Sr2AlUS6 in P21/c by HSE → calculated E<sub>g</sub> 2.31 eV
PSF<sub>3</sub> in P2<sub>1</sub>/c by r2SCAN+rVV10 → calculated E<sub>g</sub> 5.40 eV
RbPb<sub>2</sub>BiCl<sub>8</sub> in P2/m by HSE → calculated E<sub>g</sub> 3.63 eV
Rb<sub>4</sub>Mg<sub>3</sub>Cl<sub>10</sub> in I4/mmm by HSE → calculated E<sub>g</sub> 6.00 eV
C<sub>12</sub>H<sub>6</sub>F<sub>4</sub> in P-1 by HSE → calculated E<sub>g</sub> 3.54 eV
Ca<sub>2</sub>Au in C2/m by r²SCAN → calculated E<sub>g</sub> 0.00 eV
Na<sub>2</sub>BeTe<sub>2</sub> in Ibam by HSE → calculated E<sub>g</sub> 2.98 eV
Cs2CuCdCl6 in I4/mmm by r2SCAN+U+rVV10 → calculated E<sub>g</sub> 1.12 eV
Fe<sub>5</sub>Ga in C2/m by r²SCAN → calculated E<sub>g</sub> 0.00 eV
C<sub>8</sub>H<sub>14</sub>F<sub>3</sub>PS in P-1 by HSE → calculated E<sub>g</sub> 5.24 eV
Ca(ClO<sub>4</sub>)<sub>2</sub>·4H<sub>2</sub>O in P-1 by HSE → calculated E<sub>g</sub> 7.69 eV
anti-B-sesquioxide-type Mg3N2 in C2/m by HSE → calculated E<sub>g</sub> 2.66 eV [expt.: Mg3N2 (anti-bixbyite, Ia-3): band gap 2.8 eV]
SrCuScSeS<sub>2</sub> in Cmcm by HSE → calculated E<sub>g</sub> 1.72 eV
SrNiF<sub>4</sub> in I4/mcm by HSE → calculated E<sub>g</sub> 4.94 eV
KVPS<sub>5</sub> in C2/m by r2SCAN+rVV10 → calculated E<sub>g</sub> 0.19 eV
Pb<sub>2</sub>TmSbO<sub>6</sub> in R-3 by HSE (remark: 4f levels left out) → calculated E<sub>g</sub> 3.99 eV